Computed values

Rb3Ca2NpS6 (C2/m)
functional: r2SCAN+rVV10
Rb 4p PDOS per atom integrated over occupied states: 6.0
DOS-weighted average of E − E_VBM over occupied Rb 4p states: -10.46 eV
Np 6d PDOS per atom integrated over occupied states: 2.6
Np 5f PDOS per atom integrated over occupied states: 3.9
DOS-weighted average of E − E_VBM over occupied Np 5f states: -0.98 eV
S 3p PDOS per atom integrated over occupied states: 5.0

Zr5Sn3P (P6_3/mcm)
functional: r2SCAN
mean atomic volume: 21 Å³ per atom

Sr2Sc2Ge2O (I4/mmm)
functional: r2SCAN
principal EFG component V_zz at the O site: -0.43 ×10²¹ V/m²
O-site field-gradient asymmetry parameter: 0.00
O quadrupolar coupling constant C_Q (absolute value): 0.267 MHz
highest nuclear quadrupole resonance frequency of oxygen: 0.080 MHz

C3H7N2NaO5 (P2_12_12_1)
functional: r2SCAN+rVV10
mean net atomic charge of Na from Bader analysis: 0.91 e
mean net atomic charge of C from Bader analysis: 0.68 e
mean net atomic charge of O from Bader analysis: -0.87 e
mean net atomic charge of N from Bader analysis: -0.15 e
mean net atomic charge of H from Bader analysis: 0.25 e

SrRh2P4 (I4/mmm)
functional: r2SCAN
mean net atomic charge of Sr from Bader analysis: 1.48 e
mean net atomic charge of Rh from Bader analysis: -0.30 e
mean net atomic charge of P from Bader analysis: -0.22 e

Fe5Ni (P4/mmm)
functional: r2SCAN
hyperbolic spectral bandwidth Δ(ħω): 0.00 eV
mean imaginary part of the interband dielectric function from 800 to 2500 nm: 21

Au5SnSi (P4/mmm)
functional: r2SCAN
rigidity modulus: 15.9 GPa
elastic modulus: 45.6 GPa
Poisson's ratio ν: 0.44
density ρ: 14.5 g/cc
bulk modulus: 118 GPa
universal anisotropy factor A_U: 0.51

BaSr2(AsO4)2 (R-3m)
functional: r2SCAN
O 2p PDOS per atom integrated over occupied states: 5.1
DOS-weighted average of E − E_VBM over occupied O 2p states: -1.69 eV